First-principles data

At the HSE06 level, neutral Cu_i in TaWSSe3 in P-3m1 (36-atom host supercell) shows a DOS within ~0.4 eV of E_F of 0.302 states/eV per atom. According to GGA-PBEsol, Ta substituting for Zr in ZrTiSn in P4/nmm (1 in 8) has a DOS within ~0.4 eV of E_F of 0.894 states/eV per atom. At the r²SCAN level, neutral Pd_Ru in Nb2RuPd5 in Pbam (32-atom host supercell) shows a DOS within ~0.4 eV of E_F of 0.809 states/eV per atom. At the GGA-PBEsol level, Sc3AsSeS in Imm2 shows a DOS within ~0.4 eV of E_F of 0.445 states/eV per atom, an isotropic shear modulus μ (Hill approximation) of 57.03 GPa, a Young's modulus E in the Hill approximation of 142.8 GPa, an energy relative to the composition-weighted average of Sc3AsSe2 and Sc3AsS2 in their Immm forms of 3.825 meV atom⁻¹, a Voigt-Reuss-Hill Poisson ratio ν_VRH of 0.252 and a speed of sound (longitudinal, polycrystalline) of 6.044 km s⁻¹. At the HSE06 level, ScNiAl in P31m shows a DOS within ~0.4 eV of E_F of 0.523 states/eV per atom. At the r²SCAN level, neutral V_W (site 3 of 3) in W3Rh5 in Amm2 (32-atom host supercell) shows a DOS within ~0.4 eV of E_F of 0.763 states/eV per atom. At the HSE06+D3(BJ) level, Mo substituting for Hf in Hf2PSe2 in R-3m (1 in 14) shows a DOS within ~0.4 eV of E_F of 0.220 states/eV per atom. According to LDA, a neutral Ag-on-Sn antisite (site 5 of 5) in Au4AgCu2Sn5 in P3m1 (36-atom cell) has a DOS within ~0.4 eV of E_F of 0.374 states/eV per atom. At the GGA-PBEsol level, Zn substituting for Fe (next to 8 Fe) in Fe3Al in Fm-3m (1 in 24) shows a DOS within ~0.4 eV of E_F of 0.977 states/eV per atom, a spin polarization near E_F of -28.98 % and a largest single-site spin moment (m_max) of 2.414 Bohr magnetons. According to HSE06, neutral V_Mo (site 2 of 2) in NbMo2Se2Te4 in P3m1 (36-atom host supercell) (remark: doubtful: the cells may differ in a second way, such as a distortion that only some of them made, so their differences needn't come from the stated change) has a DOS within ~0.4 eV of E_F of 0.344 states/eV per atom. At the MS-B86bl level, Sc_Sb in gray antimony (Sb) (6.25% Sc substitution) shows a DOS within ~0.4 eV of E_F of 0.221 states/eV per atom. At the LDA level, a neutral Ag vacancy (5-fold site) in Ag3As2O8 in P-1 (26-atom cell) shows a DOS within ~0.4 eV of E_F of 0.312 states/eV per atom.